Task: estimate the TASK result for monoclinic Er2Zr2O7 (C2/m, #12).
Answer: net spin moment 0.55 μB per atom